Simulation summary

Q: What does rigid-ion Morse (force field) give for Ba2 O6 Sn1 Zr1 in Fm-3m, no. 225?
A: The V/N is 14.4 Å^3/atom.